Computed values

aqueous-phase deprotonation step [Hg(C2O4)(H2O)3] → [Hg(C2O4)(OH)(H2O)]⁻ + H2O + H⁺, ligand, in any protonation state: oxalate by r²SCAN-D4/SMD//B3LYP-D4 with 12 explicit outer waters (remark: the same calculation in ωB97M-V/SMD missed its lab check; the method's mean absolute error on like measurements is 2.6 log units) → pKa at 25 °C 4.9
the aqueous equilibrium [Pb(CH2N5)(H2O)4]⁺ ⇌ [Pb(CH2N5)(OH)(H2O)3] + H⁺, ligand, in any protonation state: 5-aminotetrazolate by ωB97M-V/SMD//B3LYP-D4 with 12 explicit outer waters (remark: this method missed its lab check; the method's mean absolute error on like measurements is 1.6 log units) → pKa at 25 °C 7.6, standard Gibbs energy of reaction at 25 °C 43.2 kJ/mol
the aqueous equilibrium [Ce(C10H12N2O8)(H2O)2]⁻ ⇌ [Ce(C10H12N2O8)(OH)]²⁻ + H2O + H⁺, ligand, in any protonation state: ethylenediaminetetraacetate by LC-ωPBE-D3(BJ)/SMD//B3LYP-D4 with no outer waters and a literature proton hydration energy (remark: the same calculation in ωB97M-V/SMD missed its lab check; the method's mean absolute error on like measurements is 4.1 log units) → pKa at 25 °C 14.0
formation of neutral [Fe(CH2N5)(OH)(H2O)4] and H⁺ from the [Fe(CH2N5)(H2O)5]⁺ cation in water, ligand, in any protonation state: 5-aminotetrazolate by ωB97M-V/SMD//B3LYP-D4 with no outer waters and a literature proton hydration energy (remark: this method missed its lab check; the method's mean absolute error on like measurements is 4.1 log units) → pKa at 25 °C 8.1, standard Gibbs energy of reaction at 25 °C 46.1 kJ/mol
deprotonation of [Cr(NO3)(H2O)5]²⁺ in water to give [Cr(NO3)(OH)(H2O)4]⁺ and H⁺, ligand, in any protonation state: nitrate by ωB97M-V/SMD//B3LYP-D4 with 12 explicit outer waters (remark: this method missed its lab check; the method's mean absolute error on like measurements is 1.6 log units) → pKa at 25 °C 0.7, standard Gibbs energy of reaction at 25 °C 4.3 kJ/mol
conversion of aqueous [Hf(C6H4O2)(H2O)6]²⁺ to [Hf(C6H4O2)(OH)(H2O)4]⁺ and H⁺ accompanied by loss of one H2O, ligand, in any protonation state: catecholate by ωB97M-V/SMD//B3LYP-D4 with no outer waters and a literature proton hydration energy (remark: this method missed its lab check; the method's mean absolute error on like measurements is 4.1 log units) → pKa at 25 °C -4.3, standard Gibbs energy of reaction at 25 °C -24.8 kJ/mol
formation of neutral [Sr(C5H7O2)(OH)(H2O)5] and H⁺ from the [Sr(C5H7O2)(H2O)6]⁺ cation in water, ligand, in any protonation state: acetylacetonate by PBE0-D3(BJ)/SMD//B3LYP-D4 with 12 explicit outer waters (remark: the same calculation in ωB97M-V/SMD missed its lab check; the method's mean absolute error on like measurements is 2.2 log units) → pKa at 25 °C 13.0
reaction of [MoO2(C6H5O2)2] with H2O in water to give [MoO2(C6H4O2)(C6H5O2)(H2O)]⁻ and H⁺, ligand, in any protonation state: catecholate by LC-ωPBE-D3(BJ)/SMD//B3LYP-D4 with no outer waters and a literature proton hydration energy (remark: the same calculation in ωB97M-V/SMD missed its lab check; the method's mean absolute error on like measurements is 4.1 log units) → pKa at 25 °C 1.9
reaction [Ce(C2H7O7P2)(H2O)7]³⁺ ⇌ [Ce(C2H6O7P2)(H2O)7]²⁺ + H⁺ in aqueous solution, ligand, in any protonation state: 1-hydroxyethane-1,1-diphosphonate by r²SCAN-D4/SMD//B3LYP-D4 with 12 explicit outer waters (remark: the same calculation in ωB97M-V/SMD missed its lab check; the method's mean absolute error on like measurements is 2.6 log units) → pKa at 25 °C -5.8
aqueous acid–base equilibrium [Hf(C6H4O2)2(H2O)3] ⇌ H⁺ + [Hf(C6H4O2)2(OH)(H2O)2]⁻, ligand, in any protonation state: catecholate by r²SCAN-D4/SMD//B3LYP-D4 with no outer waters and a literature proton hydration energy (remark: the same calculation in ωB97M-V/SMD missed its lab check; the method's mean absolute error on like measurements is 4.0 log units) → pKa at 25 °C 3.2
loss of H⁺ and H2O from aqueous [As(C3H2O4)(OH)4]⁻ to give [AsO2(C3H2O4)(OH)]²⁻, ligand, in any protonation state: malonate by DLPNO-CCSD(T)/CBS//B3LYP-D4 plus ωB97M-V/SMD solvation with no outer waters and a literature proton hydration energy (remark: the same calculation in ωB97M-V/SMD missed its lab check; the method's mean absolute error on like measurements is 4.4 log units) → pKa at 25 °C 4.4
aqueous H⁺ dissociation ([Ce(C2H5O7P2)(H2O)6] = [Ce(C2H4O7P2)(H2O)4]⁻ + 2 H2O + H⁺), ligand, in any protonation state: 1-hydroxyethane-1,1-diphosphonate by r²SCAN-D4/SMD//B3LYP-D4 with no outer waters and a literature proton hydration energy (remark: the same calculation in ωB97M-V/SMD missed its lab check; the method's mean absolute error on like measurements is 4.0 log units; Ce's f orbital was held fixed, which can move it by several kJ/mol) → pKa at 25 °C 10.7
loss of H⁺ from [Sr(C6H5O7)(H2O)5]⁻ to give [Sr(C6H5O7)(OH)(H2O)4]²⁻ in aqueous solution, ligand, in any protonation state: citrate by ωB97M-V/SMD//B3LYP-D4 with 12 explicit outer waters (remark: this method missed its lab check; the method's mean absolute error on like measurements is 1.6 log units) → pKa at 25 °C 15.8, standard Gibbs energy of reaction at 25 °C 90.2 kJ/mol
formation of neutral [Ru(C2H3O2)(OH)(H2O)4] and H⁺ from the [Ru(C2H3O2)(H2O)5]⁺ cation in water, ligand, in any protonation state: acetate by LC-ωPBE-D3(BJ)/SMD//B3LYP-D4 with no outer waters and a literature proton hydration energy (remark: the same calculation in ωB97M-V/SMD missed its lab check; the method's mean absolute error on like measurements is 4.1 log units) → pKa at 25 °C 13.3
H⁺ release on reaction of aqueous [Ga(C10H12N2O8)]⁻ with H2O to form [Ga(C10H12N2O8)(OH)]²⁻, ligand, in any protonation state: ethylenediaminetetraacetate by ωB97M-V/SMD//B3LYP-D4 with 12 explicit outer waters (remark: this method missed its lab check; the method's mean absolute error on like measurements is 1.6 log units; a structure keeps a stray imaginary mode) → pKa at 25 °C 5.0, standard Gibbs energy of reaction at 25 °C 28.7 kJ/mol
the aqueous equilibrium [Sr(C2H3O2)(H2O)8]⁺ ⇌ [Sr(C2H3O2)(OH)(H2O)6] + H2O + H⁺, ligand, in any protonation state: acetate by r²SCAN-D4/SMD//B3LYP-D4 with no outer waters and a literature proton hydration energy (remark: the same calculation in ωB97M-V/SMD missed its lab check; the method's mean absolute error on like measurements is 4.0 log units) → pKa at 25 °C 15.3
the aqueous equilibrium [Ta(H2PO4)2(OH)3(H2O)] ⇌ [Ta(HPO4)(H2PO4)(OH)3]⁻ + H2O + H⁺, ligand, in any protonation state: phosphate by PBE0-D3(BJ)/SMD//B3LYP-D4 with 12 explicit outer waters (remark: the same calculation in ωB97M-V/SMD missed its lab check; the method's mean absolute error on like measurements is 2.2 log units) → pKa at 25 °C 0.4